* amorphous WO3 with 4.1 OH per nm² (a model of tungsten's native oxide), reaction Ru(tmm)(CO)3 → Ru(tmm)(CO)2* + CO (Ru(tmm)(CO)3 = tricarbonyl(trimethylenemethane)ruthenium) at a full inhibitor layer of trimethoxy(propyl)silane (bound by Si(nPr)(OMe)3 + H* → SiC5H13O2* + CH4O; 2.0 per nm²), less one molecule per cell,, 1.46 nm² cell: rev-vdW-DF2//r2SCAN+rVV10 (remark: not checked against measurements; from a constrained structure, not a true saddle; one patch of a glass that a learned potential made) saddle-point energy relative to the isolated reactants 1.50 eV, activation energy Ea referenced to the adsorbed state 2.25 eV, ETS(inhibited) − ETS(uninhibited), each at its best site 0.44 eV
* gas-phase DEA channel V(OH)3 + e⁻ → V(OH)2 + OH⁻: B2GP-PLYP-D3(BJ)//ωB97X-D3(BJ) (remark: not checked against measurements) thermochemical threshold Eth(0 K) 2.11 eV
* clean W(110) surface, reaction Hf(NMe2)4 → Hf(NMe2)3* + NMe2* (Hf(NMe2)4 = tetrakis(dimethylamido)hafnium) at a full inhibitor layer of pyridine (bound by pyridine → C5H4N* + ½ H2; 4.7 per nm²), cell footprint 1.48 nm²: r2SCAN+rVV10 (remark: an unconfirmed saddle; the inhibitors move aside, over an unknown barrier) qB(reacting W, TS) from Bader charge analysis 0.60 e, qB(reacting Hf, TS) from Bader charge analysis 2.34 e, qB(reacting N, TS) from Bader charge analysis -1.15 e
* first transition state in the aqueous cleavage of the Si-N bond of Si(NH2)2F-NHSiH3 (a cluster model of silicon nitride) by F⁻, 6 further explicit waters, etchant at 1 mol/L, associative path; at this point: Si-O forms: B3LYP-D4/C-PCM length of the Si–N bond to the leaving group 1.716 Å, absolute value of the imaginary frequency 84 cm-1, d(Si–O) of the forming bond 2.449 Å, angle of the bond being formed to the leaving-group bond 82 degrees
* a-In–Ga–Zn–O with cation ratio In:Ga:Zn = 1:1:4, In atom (bonded to 5 O; 3.91 Å from the defect) at an O vacancy (charge 0; the missing O was bonded to 1 In, 1 Ga and 1 Zn; nearest metals Ga at 1.4 Å, Zn at 1.5 Å, In at 2.8 Å, Ga at 3.3 Å and Zn at 3.5 Å): HSE06 on r2SCAN geometries (remark: such values missed their lab check, which had only other elements; a learned potential made the glass; the sign means little, as η is near 1) quadrupole coupling constant C_Q of ¹¹⁵In -151 MHz
* Au3Cd5 in I4/mcm, no. 140, crystal structure from r2SCAN: r2SCAN + spin-orbit coupling product of bulk resistivity and electron mean free path for current along a, with constant mean free path 24.7 ×10⁻¹⁶ Ω m², ρ₀λ product along c (constant mean free path approximation) 21.5 ×10⁻¹⁶ Ω m², product of bulk resistivity and electron mean free path ρ0λ (constant λ, conductivity averaged over directions) 23.5 ×10⁻¹⁶ Ω m²
* surface step CoCl* + H* → Co* + HCl* on a CoSi2(110) surface terminated by both Co and Si: r2SCAN+rVV10//rev-vdW-DF2 (remark: this method puts whole depositions too far uphill) ΔEr (each adsorbed species calculated separately) 0.77 eV
* Pca2_1 HfO2 (001) slab in vacuum (4 cation layers), polar along c, F⁻ addition (positive face) paired with O-to-F exchange (negative face), 1 of each per cell, in-plane area 26 Å²: r2SCAN+rVV10 (remark: not checked against measurements) interlayer spacing between cation layers 1 and 2 (numbered from the positively polarized surface) 2.377 Å, interlayer spacing between cation layers 2 and 3 (numbered from the positively polarized surface) 2.516 Å, interlayer spacing between cation layers 3 and 4 (numbered from the positively polarized surface) 2.481 Å
* isolated neutral Sn–Ir atom pair, lowest state found, referenced to the free atoms: scalar-relativistic ωB97M-V (remark: not checked against measurements) E_int at R = 0.4 Å 8399.2 eV, E_int at R = 0.45 Å 5832.1 eV, E_int at R = 0.5 Å 4183.6 eV, E_int at R = 0.6 Å 2308.2 eV, E_int at R = 0.7 Å 1325.2 eV, E_int at R = 0.8 Å 780.9 eV
* clean Si(001)-(2×1) surface, reaction SiH3CH3(g) → SiH2CH3* + H* (dissociative adsorption) at neighbouring atoms of two dimers in one row (bare Si and bare Si), cell cross-section 2.36 nm² parallel to the surface: HSE06-D3(BJ)//r2SCAN+rVV10 (remark: not checked against measurements; a state with two lone dangling bonds may have a lower, spin-polarized form) reaction energy from separated reactants to product -2.21 eV
* 2H-tungsten(IV) selenide, substitutional Ti impurity at the W site, growth conditions chosen to minimise the dopant's formation energy, chemical potentials of -3.93 eV (Ti) and -1.83 eV (W) referenced to the elements: r2SCAN+rVV10 with HSE06 band edges (remark: a lower state may be missing; the defect may not keep this charge in a larger cell; not checked against measurements) formation energy in the +1 charge state with the Fermi level at the valence band maximum 1.43 eV
* the gas-phase dissociation MoMeCl4 → MoCl4 + CH3: CCSD(T)//ωB97X-D3(BJ) (remark: not checked against measurements; some of this molecule's thresholds have a large triples correction) D_0 1.05 eV